Simulation summary

PBEsol gives the band of the C-H stretch of CH bonded to two C and Hf (8 modes per cell) at the reacting site after the step O-H* + Hf(MeCp)2Me(OMe) → O-Hf(MeCp)2Me* + MeOH on (101)-oriented alpha-cristobalite SiO2 with 4.9 Q3 Si-OH surface sites per nm² (cell area 1.6 nm²) (remark: such values missed their lab check in r2SCAN+rVV10; the product may have lower forms) an intensity-weighted band center in the harmonic approximation of 3142 cm⁻¹.